Compound  Case  Theory  Remark  ΔE for host + Ti(s) → host with Ti replacing one Ni + Ni(s, ferromagnetic) [eV]
Ti replacing one Ni atom at a depth of 0.7 Å in Ni-terminated δ-Ni2Si(100)  lattice parameters b < a < c  rev-vdW-DF2  this method missed its lab check on pure metals; the clean slab may be magnetic; a host atom moved far off its site  0.53